Computed values

Calculations on a technetium dopant on a silicon site in 4H-SiC (k configuration on the Si sublattice, M(q = +1) = 2 μ_B, M(q = 0) = 1 μ_B) with HSE06 + one-dimensional multiphonon theory (remark: from an extrapolated curve; other routes probably dominate; depends on where the coupling is taken; such values missed their lab check badly, and real capture can be far faster) yield an electron-capture cross section of the +1 charge state at 300 K, direct multiphonon process of 2.3e-21 cm², an electron-capture cross section of the +1 charge state at 150 K, direct multiphonon process of 2.4e-21 cm², an electron-capture cross section of the +1 charge state at 450 K, direct multiphonon process of 4.1e-21 cm², a direct multiphonon electron capture coefficient at 300 K for the defect in charge state +1 of 4.5e-14 cm³/s and an E$_{σ}$ for electron capture near 300 K, initial charge state q = +1 of 0.02 eV.
Calculations on a carbon dopant on an oxygen site in quartz (SiO$_{2}$) in #154 (M$_{tot}$ = 2 μ_B at q = 0, M$_{tot}$ = 1 μ_B at q = -1) with DD-r2SCAN + one-dimensional multiphonon theory with HSE06 coupling (remark: from an extrapolated curve; depends on where the coupling is taken; such values missed their lab check badly, and real capture can be far faster) yield an electron-capture cross section of the 0 charge state at 300 K, direct multiphonon process of 1.9e-22 cm².
Calculations on a rhodium dopant on a silicon site in beta-Si$_{3}$N$_{4}$ (M$_{tot}$ = 0 μ_B at q = -3, M$_{tot}$ = 1 μ_B at q = -4) with HSE06 + one-dimensional multiphonon theory (remark: one charge is never the lowest (negative U); the spin is unsure; an unsure charge correction; the repulsion is overstated; such values missed their lab check badly, and real capture can be far faster) yield an electron-capture cross section of the -3 charge state at 300 K, direct multiphonon process of 5.1e-23 cm², an electron-capture cross section of the -3 charge state at 450 K, direct multiphonon process of 4.7e-22 cm², a direct multiphonon electron capture coefficient at 300 K for the defect in charge state -3 of 7.1e-16 cm³/s and an E$_{σ}$ for electron capture near 300 K, initial charge state q = -3 of 0.15 eV.
With HSE06 + one-dimensional multiphonon theory, we obtain for an antimony dopant on a gallium site in wurtzite GaN (M$_{tot}$ = 1 μ_B at q = +1, M$_{tot}$ = 0 μ_B at q = 0) (remark: one vibration describes it poorly; near or past the s-wave limit, so it only shows fast capture; such values missed their lab check badly, and real capture can be far faster) an electron-capture cross section of the +1 charge state at 300 K, direct multiphonon process of 1.8e-12 cm², an electron-capture cross section of the +1 charge state at 150 K, direct multiphonon process of 3.5e-12 cm², an electron-capture cross section of the +1 charge state at 450 K, direct multiphonon process of 1.3e-12 cm², a direct multiphonon electron capture coefficient at 300 K for the defect in charge state +1 of 4.8e-05 cm³/s and an E$_{σ}$ for electron capture near 300 K, initial charge state q = +1 of -0.02 eV.